{"formula": "adsorbate-free Ir(111) surface", "case": "ordered monolayer of the alcohol C18H38O (R-OH → RO* + ½ H2, R = octadecyl), surface density 5.24 molecules per nm², 1 in each cell", "xc": "r2SCAN+rVV10 on rev-vdW-DF2 geometries", "remark": "not checked against measurements; a thicker slab probably binds a little more strongly", "monolayer formation energy per molecule from the uncoated substrate and the vapor (negative values favorable) [eV]": -1.36}
{"formula": "clean (110) facet of RuAl", "case": "ordered monolayer of the sulfonic acid C12H26O3S (R-SO3H → RSO3* + ½ H2, R = dodecyl), surface density 3.19 molecules per nm², 2 in each cell", "xc": "rev-vdW-DF2", "remark": "not checked against measurements; r2SCAN+rVV10's magnetism here may be an artefact", "monolayer formation energy per molecule from the uncoated substrate and the vapor (negative values favorable) [eV]": -2.52, "ΔE_rxn per unit area (vs uncoated surface + gas, negative if exothermic) [eV/nm²]": -8.1, "bare-substrate work function [eV]": 4.95}
{"formula": "bare m-ZrO2(-111) surface", "case": "ordered monolayer of the carboxylic acid C12H24O2 (R-COOH → RCOO* + H*, R = undecyl, H* on a surface anion), surface density 2.25 molecules per nm², 1 in each cell", "xc": "optB88-vdW on rev-vdW-DF2 geometries", "remark": "not checked against measurements", "monolayer formation energy per molecule from the uncoated substrate and the vapor (negative values favorable) [eV]": -3.52}
{"formula": "bare (0001) surface of θ-TaN ending in an Ta layer", "case": "ordered monolayer of the carboxylic acid C7H6O2 (R-COOH → RCOO* + ½ H2, R = phenyl), surface density 3.84 molecules per nm², 2 in each cell", "xc": "optB88-vdW on rev-vdW-DF2 geometries", "remark": "not checked against measurements; the uncoated surface has a lower, rebuilt form; a carboxylate has bent over, and binds through its carbon too; a ring has leant over, and binds through its carbons", "monolayer formation energy per molecule from the uncoated substrate and the vapor (negative values favorable) [eV]": -3.74}
{"formula": "clean (100) facet of ZrN", "case": "ordered monolayer of the carboxylic acid C11H5F17O2 (R-COOH → RCOO* + ½ H2, R = 1H,1H,2H,2H-perfluorodecyl), surface density 3.18 molecules per nm², 2 in each cell", "xc": "optB88-vdW on rev-vdW-DF2 geometries", "remark": "not checked against measurements", "monolayer formation energy per molecule from the uncoated substrate and the vapor (negative values favorable) [eV]": -4.19}
{"formula": "adsorbate-free Co(0001) surface", "case": "ordered monolayer of the phosphonic acid C12H24F3O3P (R-PO(OH)2 → RPO3H* + ½ H2, R = 12,12,12-trifluorododecyl), surface density 3.81 molecules per nm², 1 in each cell", "xc": "rev-vdW-DF2", "remark": "not checked against measurements", "monolayer formation energy per molecule from the uncoated substrate and the vapor (negative values favorable) [eV]": -2.56, "ΔE_rxn per unit area (vs uncoated surface + gas, negative if exothermic) [eV/nm²]": -9.8, "bare-substrate work function [eV]": 5.22}
{"formula": "adsorbate-free Pt(111) surface", "case": "ordered monolayer of the phosphonic acid C10H6F17O3P (R-PO(OH)2 → RPO3* + H2, R = 1H,1H,2H,2H-perfluorodecyl), surface density 3.75 molecules per nm², 1 in each cell", "xc": "optB88-vdW on rev-vdW-DF2 geometries", "remark": "not checked against measurements", "monolayer formation energy per molecule from the uncoated substrate and the vapor (negative values favorable) [eV]": -1.03}
{"formula": "adsorbate-free Ru(0001) surface", "case": "ordered monolayer of the carboxylic acid C7HF5O2 (R-COOH → RCOO* + ½ H2, R = pentafluorophenyl), surface density 2.65 molecules per nm², 1 in each cell", "xc": "BEEF-vdW on rev-vdW-DF2 geometries", "remark": "not checked against measurements", "monolayer formation energy per molecule from the uncoated substrate and the vapor (negative values favorable) [eV]": -1.34, "bare-substrate work function [eV]": 5.24}